Computed values

1. amorphous WO$_3$ with 4.1 OH/nm² (model of the native oxide on W), reaction O-H* + Ru(PhEt)(Et-chd) → O-Ru(PhEt)(Et-chd·H)* (Ru(PhEt)(Et-chd) = (1-ethyl-1,4-cyclohexadiene)(ethylbenzene)ruthenium), cell footprint 1.46 nm²: r²SCAN+rVV10 (remark: this method missed its lab check on barriers; a higher saddle may lie on the way; a lower path may exist; one patch of a glass that a learned potential made) E$_{TS}$ − E(separated reactants) 0.06 eV
2. LaCuSb$_2$ [P4/nmm, no. 129], structure optimized with r2SCAN: r2SCAN meta-GGA (remark: without dispersion, so weakly bound layers or chains may lie too far apart) ballistic conductance per unit area across the (001) plane 0.103 ×10¹⁵ S/m², ballistic conductance per unit area across the (100) plane 0.449 ×10¹⁵ S/m², ballistic conductance per unit area across the (110) plane 0.391 ×10¹⁵ S/m², ballistic conductance per unit area across the (101) plane 0.418 ×10¹⁵ S/m², ballistic conductance per unit area across the (111) plane 0.377 ×10¹⁵ S/m²
3. a Ge dangling bond (backed by three Ge) near the interface of GeO2 on Ge(001), 0.9 Å into the Ge from interface 1, total charge 0, reaction: Ge-H + H2O → Ge-OH + H2: r²SCAN+rVV10 (remark: one path at one site in one model; the products have a lower arrangement; not checked against measurements) reverse barrier 0.72 eV, reaction energy, ΔE 1.03 eV
4. splitting of the Si–O linkage of Si(NHSiH$_3$)(OSiH$_3$)(OH)-OSiH$_3$ (a molecular model of silicon oxynitride) by HF acting with the H$_3$O⁺ cation in aqueous media, reactants plus 3 explicit H2O, preformed etchant complex conc. 1 M, associative mechanism, alt. to lowest path found: ωB97M-V/C-PCM//B3LYP-D4 (remark: this method missed its lab check) largest free energy barrier at 25 °C measured from the reactants or any preceding minimum 45.7 kJ mol⁻¹
5. otherwise H-terminated GaN(0001), reaction CH3* + H* → CH4(g) (recombinative desorption) at two neighbouring top atoms (B-CH3 and Ga-H), three out of four top-layer atoms carry H, 1.05 nm² simulation cell: transition-state theory on r²SCAN+rVV10 (remark: this method missed its lab check on barriers) base-10 logarithm of the rate constant (s⁻¹) at 700 °C, with an intermediate as the initial state 1.2, base-10 logarithm of the rate constant (s⁻¹) at 900 °C, with an intermediate as the initial state 3.3, base-10 logarithm of the rate constant (s⁻¹) at 1100 °C, with an intermediate as the initial state 4.8
6. reaction TaNBr* → TaN* + Br* on N-terminated ε-TaN(10-11): harmonic transition-state theory on optB88-vdW//rev-vdW-DF2 (remark: the same calculation in rev-vdW-DF2 missed its lab check on barriers) log10(k$_f$/s⁻¹) at 200 °C 9.1, log10(k$_f$/s⁻¹) at 300 °C 9.7, log10(k$_f$/s⁻¹) at 400 °C 10.1, log10 of the reverse reaction rate per site in s⁻¹ at unit coverages and 300 °C 9.6
7. gaseous SnH(OMe)3, name: hydridotrimethoxotin: ωB97M-V without VV10//ωB97X-D3(BJ) permanent dipole moment 1.02 D
8. F on O's site in amorphous In2O3, at an O site originally bonded to In at 2.06 Å, In at 2.13 Å, In at 2.21 Å, In at 2.44 Å, Fermi level at the conduction band minimum, against ½F2 and ½O2: HSE06 hybrid DFT (remark: a learned potential made the glass; not checked against measurements; one site in one model) ΔE$_f$ (charge +1) -1.27 eV
9. TiSi2 [Cmcm], interstitial Ti, having pushed one Si off its site: PBEsol + dilute-defect thermodynamics (remark: not checked against measurements) E$_f$,eff (low T, stoichiometric composition) 6.02 eV
10. beta-Ga$_2$O$_3$, As at the O position ($\mathrm{As_{O}}$), 3-fold Ga-coordinated O site, mean distance 1.87 Å, total magnetic moment 1 μB for q = +2 and 0 μB for q = +1, metastable configuration for q = +2: DD-r²SCAN + one-dimensional multiphonon theory with HSE06 coupling (remark: one charge is never the lowest (negative U); the host also self-traps holes; from an extrapolated curve; the repulsion is overstated; such values missed their lab check badly, and real capture can be far faster) direct nonradiative multiphonon hole capture cross section at room temperature, initial charge state +1 2.2e-21 cm²
11. hydroxylated α-cristobalite SiO$_2$(101) (single silanols, 4.9 OH/nm²), C atom (in C12H29HfO4; bonded to H, O and 2 C; C-O 1.43 Å, C-C 1.52 Å; one of 3 alike) of reacted Hf(OiPr)4 (turned into C12H29HfO4 (with H from the slab, on O)), adsorbate coverage of 0.61 per nm²: r²SCAN on r²SCAN+rVV10 geometries (remark: other products may be lower) atoms-in-molecules (AIM) charge on C in the ground state 0.55 e, Bader charge on core-ionised C, counting the hole's positive charge -0.54 e, adsorbate Bader electron gain in the core-hole state (overstates charge transfer) 0.09, range (max − min) of C 1s shifts over like atoms in the initial-state approximation 0.20 eV
12. rutile TiO$_2$, (101) film at -2% biaxial strain, space group P21/c, the ideal rutile cell's axes, single domain at 0 K and fixed strain: r²SCAN+rVV10 with PBEsol's Born charges and ε∞ (remark: this method missed its lab check; undoped rutile TiO2 comes out much too soft) relative permittivity normal to the film between −1 and +1 MV/cm 240, out-of-plane ΔP at 1 MV/cm 21.19 μC cm⁻², volumetric energy storage density (ESD) at 1 MV/cm applied across the film thickness 9.60 J/cm³
13. V$_2$AlC [P6$_3$/mmc, no. 194], H bound to the V vacancy, H coordinated by 3 V, one Al displaced from its lattice site onto the V sublattice: r2SCAN meta-GGA Bader charge on H -0.53 e, V$_{Bader}$(H) 6.4 Å3
14. NH$_2$ on am-HfO$_2$ with a surface OH concentration of 6.7×10¹⁴ cm⁻², undissociated, 0.84 molecules/nm²: r²SCAN+rVV10 (remark: one small patch, and a learned potential made the glass; at best metastable, as a reacted form is lower in r2SCAN+rVV10) shortest N-Hf bond length between adsorbate and surface 2.35 angstrom, largest change in N-H bond length on adsorption -0.006 angstrom
15. solution-phase reaction CH$_3$C(O)OOH + SiH(OH)(SiH$_3$)(OSiH$_3$) → CH$_3$COOH + Si(OH)$_2$(SiH$_3$)(OSiH$_3$) (solvent: water), 1 M undissociated species in pure water, implicit solvent only: ωB97M-V/SMD//B3LYP-D4 (remark: checked against only a few measurements) G(products) − G(reactants) at 25 °C -453.1 kJ mol⁻¹, electronic energy of reaction -460.3 kJ mol⁻¹
16. gaseous TaEtCl, name: chloro(ethyl)tantalum: ωB97M-V without VV10//ωB97X-D3(BJ) (remark: a ground state's spin is unsure) permanent dipole moment 3.21 D
17. gas-phase dissociation AlF3(NHMe2) → AlF3 + HNMe2: B2GP-PLYP-D3(BJ)//ωB97X-D3(BJ) (remark: not checked against measurements) bond cleavage energy at 0 K 1.94 eV
18. β-Si3N4 [P63/m], interstitial Ta, charge +2, spin 3/2, about S6 symmetry, nucleus: Si with 4 N at 1.72 to 1.74 Å, 4.55 Å from the atom with the most spin, mean of 6 alike: PBEsol on HSE06 geometries atomic spin population (Voronoi partitioning) 0.003 electrons
19. gaseous MgH(iPr), name: hydrido(isopropyl)magnesium: CCSD(T)//ωB97X-D3(BJ) (remark: not checked against measurements) VIE 8.25 eV, adiabatic IE 7.60 eV, AEA 0.19 eV, vertical detachment energy (VDE) of the anion 0.62 eV
20. TS2 of the aqueous Si(OH)$_3$-OSiH$_3$ + H2O reaction assisted by NH$_3$ (Si–O cleavage, cluster model of SiO$_2$), 3 further explicit waters, etchant at 1 mol/L, associative path; at this point: Si-O breaks: ωB97M-V/SMD//B3LYP-D4 Si(central)–O(leaving) Wiberg index 0.23, intrinsic atomic orbital partial charge on the central silicon atom 1.89 e, IAO charge q(O) of the leaving atom -1.05 e
21. a-InGaZnO$_4$ at a low density of 5.53 g/cm³, O atom (bonded to 3 In and 1 Ga; 3.91 Å from the defect) at interstitial H (charge +1; as a hydroxyl; nearest metals Zn at 2.5 Å, Ga at 2.7 Å, In at 2.8 Å, Zn at 2.9 Å and Zn at 3.0 Å): r2SCAN meta-GGA (remark: such values missed their lab check; a learned potential made the glass) nuclear quadrupole coupling constant C_Q of ¹⁷O -1.72 MHz, quadrupolar asymmetry parameter η$_Q$ 0.50
22. [Ru(C$_3$H$_6$NO$_2$)(H$_2$O)$_4$]2+ in water, octahedral, doublet, ligand bound by 1 amine N and 1 carboxyl O; ligand, in any protonation state: β-alaninate: B3LYP-D4/C-PCM with no outer waters length of the bond between Ru and the carboxyl O of the ligand 1.968 angstrom, Ru–N(amine) bond length 2.072 angstrom, shortest Ru–OH2 bond length 2.049 angstrom, longest Ru–water bond distance 2.152 angstrom
23. free-standing Janus WSSe ML (2H) containing C at one Se site: HSE06 hybrid DFT lowest-energy charge state for a mid-gap Fermi level 0.00 e, most positive stable charge state 0.00 e, stable charge state, min. -1 e
24. Lu substituting for Al at the 180° domain wall on (21$\bar{3}$0) in wurtzite AlN, IDB* wall with one kink per 2.5 unit cells, moving by kink propagation, q = 0, wall area per defect 82 Å²: r²SCAN+rVV10 minimum bond length at Lu in the minimum-energy configuration at the domain wall 2.11 angstrom, q$_{Bader}$(Lu) at the most stable domain-wall site 1.93 e, min. Lu bond length (preferred domain) 2.11 angstrom, net atomic charge of Lu from Bader analysis, preferred domain 1.93 e